Compound	Case	Functional	Remark	Result
amorphous mixed oxide of indium, gallium and zinc in the atomic proportions 1:2:1	In atom (bonded to 5 O; 3.91 Å from the defect) at an O vacancy holding one H (charge -1; as H on metal; the missing O was bonded to 1 In and 2 Ga; nearest metals In at 1.6 Å, Ga at 1.7 Å, Ga at 2.0 Å, Zn at 3.4 Å and In at 3.8 Å)	LAK on r2SCAN geometries	such values missed their lab check, which had only other elements; a learned potential made the glass; metals trap two of the electrons, and in HSE06 such forms are almost never as stable as charge +1	QCC C_Q for In-115 -279 MHz
amorphous mixed oxide of indium, gallium and zinc in the atomic proportions 10:1:1	In atom (bonded to 5 O; 3.06 Å from the defect) at interstitial H (charge +1; as a hydroxyl; nearest metals Ga at 2.4 Å, In at 2.6 Å, In at 2.9 Å, In at 3.1 Å and In at 3.3 Å)	DFT-r2SCAN	such values missed their lab check, which had only other elements; a learned potential made the glass; includes a lasting rearrangement of the glass	QCC C_Q for In-115 -200 MHz; asymmetry parameter of the nuclear quadrupole interaction 0.20
a-InGaZnO₄ (cooling rate 3 K/ps)	In atom (bonded to 5 O; to 6 O without the defect; 2.35 Å from the defect) at an O vacancy (charge +2; the missing O was bonded to 3 In; nearest metals In at 2.2 Å, In at 2.3 Å, In at 2.4 Å, Zn at 2.8 Å and Ga at 3.4 Å)	HSE06 on r2SCAN geometries	such values missed their lab check, which had only other elements; a learned potential made the glass; includes a lasting rearrangement of the glass	QCC C_Q for In-115 -169 MHz
amorphous In-Ga-Zn oxide (In:Ga:Zn = 3:1:1)	In atom (bonded to 5 O; 3.19 Å from the defect) at interstitial H (charge -1; as H on metal; nearest metals Ga at 1.6 Å, Ga at 2.1 Å, Ga at 3.1 Å, In at 3.2 Å and In at 3.2 Å)	HSE06 on r2SCAN geometries	such values missed their lab check, which had only other elements; a learned potential made the glass; usually not the lowest form at this charge	QCC C_Q for In-115 328 MHz
amorphous In-Ga oxide (In:Ga = 1:1)	In atom (bonded to 7 O at 2.19 to 2.37 Å), defect-free, quenched sample 4	DFT-r2SCAN	such values missed their lab check, which had only other elements; a learned potential made the glass	QCC C_Q for In-115 108 MHz; asymmetry parameter of the nuclear quadrupole interaction 0.48
non-crystalline In₂O₃	In atom (bonded to 6 O at 2.06 to 2.57 Å), undefected host, quenched structure no. 3	r2SCAN with semicore states	such values missed their lab check, which had only other elements; a learned potential made the glass	QCC C_Q for In-115 -323 MHz
amorphous mixed oxide of indium, gallium and zinc in the atomic proportions 5:1:3	In atom (bonded to 5 O and 1 H; to 5 O without the defect; 2.42 Å from the defect) at interstitial H (charge -1; as H on metal; nearest metals In at 1.8 Å, In at 2.3 Å, In at 2.4 Å, Zn at 2.7 Å and In at 3.4 Å)	HSE06 on r2SCAN geometries	such values missed their lab check, which had only other elements; a learned potential made the glass; usually not the lowest form at this charge; includes a lasting rearrangement of the glass	QCC C_Q for In-115 379 MHz
amorphous In-Ga oxide (In:Ga = 3:1)	In atom (bonded to 5 O at 2.06 to 2.28 Å), defect-free, quenched sample 3	r2SCAN with semicore states	such values missed their lab check, which had only other elements; a learned potential made the glass	QCC C_Q for In-115 -251 MHz